Calculated properties

- RbNaPtAs₂ [Cmcm, no. 63]: HSE06 calculated maximum gap around the Fermi energy 1.247 eV, calculated highest occupied to lowest unoccupied eigenvalue gap 1.247 eV
- In₄AlP₃As₂ [Imm2, no. 44]: PBEsol volume per atom 25.4 Å³ per atom